Calculated properties

| Formula | Space group | Case | Functional | Remark | Result |
|---|---|---|---|---|---|
| Hf₀.₅Zr₀.₅O₂ (polar orthorhombic Pca2₁) doped with Al on 6.25% of the cation sublattice and charge-balanced by vacancies on 1.56% of O sites | - | (001) film at -3% biaxial strain, one quasi-random Hf15Zr15Al2O63 cell, uniform polarization reversal through the tetragonal structure | DFT (PBEsol) | the same calculation in r2SCAN+rVV10 missed its lab check; real films switch at far lower fields | forward-switching intrinsic E_c, from the steepest gradient of the energy–polarization path 10.7 MV/cm; intrinsic coercive field for backward switching, from the steepest slope of the energy path 9.5 MV/cm |
| TiF₄ on θ = 0.25 ML O (fcc hollows, 2×2) on Ir(111) | - | coverage 0.98 per nm², intact | r2SCAN+rVV10 | partly dissociated, with a bond stretched by over 18%; a bond of the surface opens | Bader charge on the adsorbate (net, positive for electron loss) -0.22 e; adsorbate-induced work function change 0.92 eV |
| TiAl | P4/mmm | H migration by the interstitial mechanism, no tunneling, in the fastest direction, within the (001) plane | RPBE + harmonic transition-state theory on rescaled r2SCAN geometries and vibrations | not checked against measurements; run without spin, though r2SCAN would give the crystal moments | log10 of the diffusion coefficient in m²/s at 100 °C -13.0; log10 of the diffusion coefficient in m²/s at 400 °C -9.9; log10 of the diffusion coefficient in m²/s at 800 °C -8.5; apparent activation energy of the diffusion coefficient at 400 °C 0.51 eV; log₁₀ of the diffusivity prefactor in m²/s at 400 °C -6.1 |
| InGaZnO₄ | P2/m | Hg atom occupying a Ga lattice site (HgGa), Ga and Zn ordered in rows, charge 0, spin 1/2, about Cs symmetry, nucleus: O with 1 Ga at 1.85 Å, 2 Zn at 1.95 to 2.18 Å and 1 Hg at 2.21 Å, 2.88 Å from the atom with the most spin, mean of 2 alike | r2SCAN on HSE06 geometries | - | ¹⁷O quadrupolar coupling constant C_Q 3.83 MHz; atomic spin population (Voronoi partitioning) 0.101 electrons |
| tetragonal Hf₀.₅Zr₀.₅O₂ (P42/nmc) with cation sites 6.25% occupied by Sn and O sites 1.56% vacant, uncompensated | - | stress-free, one quasi-random Hf15Zr15Sn2O63 cell | r2SCAN meta-GGA | not checked against measurements | calculated VBM–CBM gap (counting any defect levels) 3.27 eV |
| amorphous In-Ga-Zn-O (In:Ga:Zn = 4:1:1) | - | In atom (bonded to 5 O; 2.56 Å from the defect) at interstitial H (charge -1; as a hydroxyl; nearest metals Ga at 2.3 Å, In at 2.4 Å, In at 2.6 Å, Zn at 2.7 Å and In at 2.7 Å) | LAK on r2SCAN geometries | such values missed their lab check, which had only other elements; a learned potential made the glass; metals trap two of the electrons, and in HSE06 such forms are almost never as stable as charge +1 | ¹¹⁵In NQCC (C_Q) -309 MHz |
| LaRu₄B₄ | P4₂/n | r2SCAN structure | HSE06 hybrid DFT | - | areal ballistic conductance for transport normal to the (001) plane 0.456 ×10¹⁵ S/m²; areal ballistic conductance for transport normal to the (100) plane 0.333 ×10¹⁵ S/m²; areal ballistic conductance for transport normal to the (110) plane 0.350 ×10¹⁵ S/m²; areal ballistic conductance for transport normal to the (101) plane 0.438 ×10¹⁵ S/m²; areal ballistic conductance for transport normal to the (111) plane 0.424 ×10¹⁵ S/m² |
| surface Si vacancy on Si-terminated TiSi₂(021) (C49 structure) | - | ideal cut | RPBE | not checked against measurements; another, rearranged cut of this plane is lower; this ideal face wouldn't be stable in equilibrium | 300 °C effective formation energy referred to the bulk crystal at stoichiometry 0.30 eV |
| gaseous OtBu | - | name: tert-butoxyl radical | binary-encounter-Bethe (BEB) theory on Hartree-Fock orbitals with an ωB97M-V threshold | not checked against measurements | σ_ion (total, electron impact, 70 eV) 11.3 Å²; σ_ion (total, electron impact, 100 eV) 11.3 Å²; σ_ion (total, electron impact, 200 eV) 9.18 Å²; σ_ion (total, electron impact, 500 eV) 5.49 Å²; σ_ion (total, electron impact, 1000 eV) 3.35 Å² |
| amorphous Al₂O₃ surface with an OH density of 7.2 nm⁻² | - | reaction O-H* + MoO2Cl2 → O-MoO2Cl* + HCl at a full inhibitor layer of ethanol (bound by EtOH + OH* → C2H5O* + H2O; 5.4 per nm²), less one molecule per cell,, 1.11 nm² cell | r2SCAN+rVV10 | one patch of a glass that a learned potential made; the slab has a lower form | Bader partial charge on the reacting O atom in the transition-state structure -1.47 e; Bader partial charge on the reacting H atom in the transition-state structure 0.49 e; Bader partial charge on the reacting Mo atom in the transition-state structure 2.62 e; Bader partial charge on the reacting Cl atom in the transition-state structure -0.58 e |
| Σ55 (756)[11-2] symmetric tilt grain boundary in fcc Cu | - | - | r2SCAN meta-GGA | this method missed its lab check | grain boundary energy (γ_gb) 0.733 J/m^2; V_xs/A 0.20 Å |
| BaMgSi | P4/nmm | r2SCAN structure | r2SCAN meta-GGA | its Fermi surface is small, so slight doping could change this greatly | areal ballistic conductance for transport normal to the (001) plane 0.0346 ×10¹⁵ S/m²; areal ballistic conductance for transport normal to the (100) plane 0.0571 ×10¹⁵ S/m²; areal ballistic conductance for transport normal to the (110) plane 0.0544 ×10¹⁵ S/m²; areal ballistic conductance for transport normal to the (101) plane 0.0515 ×10¹⁵ S/m²; areal ballistic conductance for transport normal to the (111) plane 0.0525 ×10¹⁵ S/m² |